WBI2Cl4 in Pmma / r²SCAN+U+rVV10 / calculated density 3.99 g/cm3 / formation energy ΔEcp relative to the most competing phases 34 meV atom⁻¹
ScCuAl2 in Cmcm / DFT (r2SCAN) / calculated density 4.15 g/cm3 / cohesive energy per atom 4.26 eV per atom / density of states at the Fermi level 0.44 per eV per atom
Li3PrBi2 in P-3m1 / DFT (r2SCAN) / calculated density 6.69 g/cm3 / formation energy ΔEcp relative to the most competing phases -25 meV atom⁻¹ / density of states at the Fermi level 0.02 per eV per atom
BaLuCuS3 in Cmcm / DFT (r2SCAN) / calculated density 5.83 g/cm3 / cohesive energy per atom 5.14 eV per atom
Rb2TlAuS2 in C2/c / DFT (PBEsol) / calculated density 5.43 g/cm3
ordered CsBr0.5Cl0.5 in Cmmm / DFT (PBE) / calculated density 1.89 g/cm3 / formation energy ΔEcp relative to the most competing phases 63 meV atom⁻¹ / cohesive energy per atom 2.91 eV per atom
Ca2EuPt3P3 in P-62m / DFT (PBE) / calculated density 8.21 g/cm3 / formation energy ΔEcp relative to the most competing phases 18 meV atom⁻¹ / cohesive energy per atom 4.81 eV per atom / density of states at the Fermi level 0.66 per eV per atom
LiCaN in Cmcm / DFT (r2SCAN) / calculated density 2.23 g/cm3 / formation energy ΔEcp relative to the most competing phases 41 meV atom⁻¹ / cohesive energy per atom 3.55 eV per atom
Hg5Al2Cl8 in P-1 / r²SCAN+D4 / calculated density 5.41 g/cm3
AgZnNbSe4 in P-42m / r²SCAN+rVV10 / calculated density 4.94 g/cm3 / formation energy ΔEcp relative to the most competing phases 236 meV atom⁻¹ / cohesive energy per atom 3.68 eV per atom
Na2VBr4 in Cmmm / r²SCAN+U / calculated density 3.49 g/cm3 / formation energy ΔEcp relative to the most competing phases 9 meV atom⁻¹
LiAuF6 in R-3 / DFT (r2SCAN) / calculated density 5.44 g/cm3 / cohesive energy per atom 2.92 eV per atom
MnVSiO5 in Cc / r²SCAN+U / calculated density 3.87 g/cm3 / formation energy ΔEcp relative to the most competing phases 56 meV atom⁻¹
NaReO4 in Cmcm / r²SCAN+rVV10 / calculated density 4.86 g/cm3 / formation energy ΔEcp relative to the most competing phases 30 meV atom⁻¹ / cohesive energy per atom 5.39 eV per atom [measured: NaReO4 (I41/a): density = 5.24 g/cm³]
(H3O)I·H2O in P1 / optB86b-vdW / calculated density 2.37 g/cm3
NaC9 in Cmmm / r²SCAN+rVV10 / calculated density 1.97 g/cm3 / cohesive energy per atom 7.02 eV per atom / density of states at the Fermi level 0.202 per eV per atom
CaAuF7 in P-1 / DFT (PBE) / calculated density 4.74 g/cm3 / formation energy ΔEcp relative to the most competing phases -6 meV atom⁻¹ / cohesive energy per atom 3.36 eV per atom
GdCo3Al2 in P6/mmm / DFT (r2SCAN) / calculated density 7.23 g/cm3 / cohesive energy per atom 4.52 eV per atom / density of states at the Fermi level 0.729 per eV per atom
Ni2HfTe3 in P21/m / r²SCAN+rVV10 / calculated density 7.90 g/cm3 / formation energy ΔEcp relative to the most competing phases 14 meV atom⁻¹ / cohesive energy per atom 4.55 eV per atom / density of states at the Fermi level 0.64 per eV per atom
UFe2P2 in I4/mmm / DFT (PBE) / calculated density 10.06 g/cm3 / cohesive energy per atom 5.43 eV per atom / density of states at the Fermi level 1.23 per eV per atom
LiAcS2 in P212121 / DFT (r2SCAN) / calculated density 4.50 g/cm3 / cohesive energy per atom 4.80 eV per atom
Rh2VSn in I4/mmm / DFT (r2SCAN) / calculated density 10.23 g/cm3 / formation energy ΔEcp relative to the most competing phases -24 meV atom⁻¹ / cohesive energy per atom 5.19 eV per atom / density of states at the Fermi level 0.37 per eV per atom
Cs2CrAs2 in Amm2 / r²SCAN+rVV10 / calculated density 4.57 g/cm3 / cohesive energy per atom 2.82 eV per atom
full-Heusler Ba2AuSb / DFT (r2SCAN) / calculated density 6.97 g/cm3 / formation energy ΔEcp relative to the most competing phases 3 meV atom⁻¹ / cohesive energy per atom 3.63 eV per atom
Li2Sr2MnN4 in C2/c / DFT (r2SCAN) / calculated density 4.26 g/cm3 / formation energy ΔEcp relative to the most competing phases 32 meV atom⁻¹ / cohesive energy per atom 4.01 eV per atom / density of states at the Fermi level 0.22 per eV per atom
Ra2MgWO6 in Fm-3m / DFT (r2SCAN) / calculated density 8.97 g/cm3 / formation energy ΔEcp relative to the most competing phases -24 meV atom⁻¹ / cohesive energy per atom 5.87 eV per atom
LaZnIn in P63/mmc / DFT (r2SCAN) / calculated density 6.78 g/cm3 / formation energy ΔEcp relative to the most competing phases 39 meV atom⁻¹ / density of states at the Fermi level 0.45 per eV per atom
AuVO4 in C2/c / DFT (PBE) / calculated density 4.85 g/cm3 / formation energy ΔEcp relative to the most competing phases -14 meV atom⁻¹ / cohesive energy per atom 4.88 eV per atom
SrZn2As2 in I4/mmm / DFT (r2SCAN) / calculated density 5.62 g/cm3 / formation energy ΔEcp relative to the most competing phases 78 meV atom⁻¹ / cohesive energy per atom 2.83 eV per atom
MgNi in Pm-3m, no spin / DFT (r2SCAN) / calculated density 5.04 g/cm3 / cohesive energy per atom 3.27 eV per atom / density of states at the Fermi level 0.72 per eV per atom
Cs2MnO3 in C2/c / r²SCAN+U / calculated density 5.16 g/cm3
Ra3Ba5Pb4 in Pm / r²SCAN+rVV10 / calculated density 6.65 g/cm3 / formation energy ΔEcp relative to the most competing phases 1 meV atom⁻¹ / cohesive energy per atom 3.09 eV per atom